DFT (LDA) gives Ga4TeSe2S (P3m1) (P3m1 site ordering, fraction of unlike pairs = 12%) (remark: doubtful: it includes the strain energy of another functional's geometry) an energy relative to the P3m1 ordering with 0% unlike pairs of 0.671 meV atom⁻¹. DFT-PBEsol gives TiSnSe4 (Pmc21) (remark: doubtful: it includes the strain energy of another functional's geometry) an energy relative to the P3m1 ordering with 0% unlike pairs of 16.96 meV atom⁻¹. DFT-HSE06 gives W2SSe2Te (P3m1) (P3m1 site ordering, fraction of unlike pairs = 5%) (remark: doubtful: it includes the strain energy of another functional's geometry) an energy relative to the P3m1 ordering with 0% unlike pairs of 1.121 meV atom⁻¹. DFT-PBEsol gives In3Ga2AlSb6 (P3m1) (P3m1 order with 12% unlike pairs) an energy relative to the P3m1 ordering with 0% unlike pairs of 0.528 meV atom⁻¹.